Computed values

At the r2SCAN+rVV10 level, ScTa3O9 (P21/m) shows a bulk modulus K of 159 GPa.
According to r2SCAN+U, CrTi2O6 (C2/m) has a maximum local magnetic moment of 1.85 μB, a magnetization of 0.28 T and a ferromagnetic stabilization energy relative to the lowest competing magnetic order of 2 meV per magnetic atom.